Computed values

the reaction HCOOH* → HCOO* + H* on Ru(0001) precovered with 1.3 cod per nm², 1.59 nm² cell, cod: 1,5-cyclooctadiene by rev-vdW-DF2 -> O–H distance in the transition state, breaking bond 1.35 Å, TS imaginary mode frequency with a frozen slab (absolute value) 1033 cm⁻¹, net QTAIM charge on the adsorbate in the transition state -0.44 e, zero-point energy contribution to the forward activation barrier -0.18 eV
the reaction H2O* → OH* + H* on Rh(211) precovered with 5.6 Cl per nm², 1.07 nm² cell by rev-vdW-DF2 -> O–H distance in the transition state, breaking bond 1.60 Å, TS imaginary mode frequency with a frozen slab (absolute value) 667 cm⁻¹, net QTAIM charge on the adsorbate in the transition state -0.26 e, zero-point energy contribution to the forward activation barrier -0.22 eV
the reaction H2O* + F* → HF* + OH* on Ir(100) by rev-vdW-DF2 -> O–H distance in the transition state, breaking bond 1.11 Å, H-F bond length in the transition state (forming bond) 1.27 Å, TS imaginary mode frequency with a frozen slab (absolute value) 50 cm⁻¹, net QTAIM charge on the adsorbate in the transition state -0.51 e, zero-point energy contribution to the forward activation barrier -0.05 eV